* hexagonal PdAs [P6₃/mmc]: DFT-r2SCAN permittivity at 633 nm (ε1) -15, permittivity at 633 nm (ε2) 13
* hexagonal Mg₃IrGa₃Ge₂ [P-62m]: DFT-r2SCAN absorption of a small sphere in water (400 to 700 nm) 10 μm²/μm³, absorption of a small sphere in water (700 to 1350 nm) 5.8 μm²/μm³
* LuAlB4 [Cmmm]: DFT-r2SCAN (remark: metallic, and in good metals electrons carry most of the heat) bulk over shear modulus 1.17, longitudinal sound speed 7.61 km/s, transverse sound speed 4.81 km/s, mean sound speed 5.30 km/s, Debye temperature 738 K, minimum lattice thermal conductivity 2.1 W/(m K)
* monoclinic CuHg(SeO₃)₂ [P2₁/c]: DFT-r2SCAN electron mass (along c) 24 m_e, electron mass (along b) 37 m_e
* rhombohedral RbErO₂ [R-3m]: r²SCAN shifted to the HSE06 gap refractive index at 589 nm (across c) 1.87, refractive index at 589 nm (along c) 1.81
* triclinic RbSeS₄ [P-1]: r²SCAN+rVV10 electron mass (at 4° from a) 0.43 m_e, electron mass (at 6° from b) 4.4 m_e, electron mass (at 4° from the normal to the ab plane) 15 m_e
* Sc5MoN6 [C2/m]: DFT-r2SCAN nearest neighbours (Mo–N) 2.21 Å, nearest neighbours (Sc–N) 2.22 Å
* tetragonal Pr₂MgNi₂ [P4/mbm]: DFT-r2SCAN interband ε2 (3 eV) 11, interband ε2 (5 eV) 4.8
* trigonal Co₂IrSb₆ [P-31m]: DFT-r2SCAN states at the Fermi level 0.49 per eV per atom
* Bi4CoAl7O18 [P2]: r²SCAN+U electron density of states mass 1.1 m_e, effective density of conduction states at 300 K 3.1e+19 per cm³, distance to the next conduction band 0.12 eV, hole mass 5.3 m_e, hole density of states mass 7.4 m_e, effective density of valence states at 300 K 5e+20 per cm³
* MgCu2Zn2 [R-3m]: DFT-r2SCAN colour CIELAB (L*) 81, colour CIELAB (a*) -2, colour CIELAB (b*) -2, colour CIELAB (C*) 3
* rhombohedral Li₈MnO₆ [R-3]: r²SCAN+U mean electron effective mass 3.70 electron masses
* tetragonal Gd₅In₃O [I4/mcm], 155Gd Mössbauer spectroscopy: DFT-r2SCAN mean isomer shift against a source in SmPd3 0.38 mm/s
* C8H15NO6 [P21]: r²SCAN+rVV10 electrons per atom (filled shells, C 2p) 2.5, band centre from the valence band top (filled shells, C 2p) -5.54 eV, electrons per atom (filled shells, H 1s) 0.6, band centre from the valence band top (filled shells, H 1s) -5.51 eV, electrons per atom (filled shells, O 2p) 4.6, band centre from the valence band top (filled shells, O 2p) -3.59 eV
* cubic ZnIn₂Se₄ [Fd-3m]: DFT-HSE06 theoretical band gap 1.2 eV [experimental value: ZnIn2Se4 (thiogallate, I-4): band gap 1.74 eV (300 K, indirect, optical)]
* orthorhombic HfAuSi [Pnma]: DFT-r2SCAN formation energy -0.6 eV per atom
* orthorhombic Li₅URh₆ [Cmmm]: DFT-r2SCAN width of hyperbolic range 0.00 eV, mean interband ε2 from 800 to 2500 nm 41
* monoclinic Ag₅Au₆ [C2/m]: DFT-r2SCAN permittivity at 633 nm (ε1) -14, permittivity at 633 nm (ε2) 4.7
* NiFeNbO4F2 [Pm]: r²SCAN+U electron density of states mass 13 m_e, effective density of conduction states at 300 K 1.1e+21 per cm³, distance to the next conduction band of its spin 0.01 eV, hole mass 14 m_e, hole density of states mass 11 m_e, effective density of valence states at 300 K 9e+20 per cm³
* monoclinic Tl₂MoO₄ [C2]: DFT-r2SCAN bulk over shear modulus 2.17, longitudinal sound speed 2.30 km/s, transverse sound speed 1.23 km/s, mean sound speed 1.37 km/s, Debye temperature 152 K, minimum lattice thermal conductivity 0.37 W/(m K)
* orthorhombic CaMnO₃ [Cmcm]: r²SCAN+U energy above hull 44 meV/atom, density 4.60 g/cm³
* cubic CoAsS [P2₁3]: DFT-r2SCAN bulk modulus 142 GPa
* tetragonal WPd₁₂Ga₃ [P4/mmm]: DFT-r2SCAN reflectance (450 nm) 62 %, reflectance (550 nm) 61 %, reflectance (633 nm) 65 %, reflectance (650 nm) 65 %
* C32H34N4O2 [P-1]: r²SCAN+rVV10 mean Bader basin volume (C) 10.3 Å³, mean Bader basin volume (H) 6.7 Å³, mean Bader basin volume (O) 17.6 Å³, mean Bader basin volume (N) 11.6 Å³
* CoCrO4 [Cmcm]: r²SCAN+U elastic constant (C44) 49.9 GPa, elastic constant (C55) 49.3 GPa, elastic constant (C66) 42.5 GPa
* cubic NaRa₄B₃N₆ [Im-3m]: DFT-HSE06 theoretical band gap 2.5 eV
* triclinic K₂Pu₃O₈(SeO₃)₂ [P-1]: r²SCAN shifted to the HSE06 gap refractive index at long wavelengths 1.91, electronic permittivity 3.67, refractive index at 589 nm 2.00, birefringence at long wavelengths 0.119, birefringence at 589 nm 0.145, onset of direct absorption at 1 per μm 2.77 eV
* monoclinic Na₂YIrO₆ [P2₁/c]: DFT-r2SCAN sizes of spin moments (with spin-orbit coupling, Ir) 0.59 μB
* rhombohedral VW₈Mo₄ [R-3m]: DFT-r2SCAN elastic constant (C11) 479 GPa, elastic constant (C12) 199 GPa, elastic constant (C13) 211 GPa, elastic constant (C33) 467 GPa, elastic constant (C44) 155 GPa, elastic constant (C14) -19.8 GPa
* orthorhombic MgIrCu [Imma]: DFT-r2SCAN absorption of a small sphere in water (400 to 700 nm) 18 μm²/μm³, absorption of a small sphere in water (700 to 1350 nm) 5.1 μm²/μm³
* monoclinic Cu₁₁Mn₁₃O₃₂ [C2/m]: DFT-HSE06 theoretical gap of one spin 2.51 eV
* Zn13Al2 [R-3m]: DFT-r2SCAN nearest neighbours (Zn–Zn) 2.47 Å, nearest neighbours (Zn–Al) 2.61 Å